DFT results

[DFT-r2SCAN] SnRu (P2_13): formation energy = -0.04 eV per atom
[r²SCAN+rVV10] Sc3SbTe3 (Pm-3m): magnetic moment = 0.00 μB per atom
[G0W0 from r²SCAN] sulphur (S) (R-3): computed least direct gap by G0W0 with spin-orbit coupling = 3.61 eV, computed excess of the least direct gap over the band gap by G0W0 with spin-orbit coupling = 0.12 eV
[DFT-r2SCAN] calcite-type ScBO3 (R-3c): shear modulus = 86 GPa, Young's modulus = 222 GPa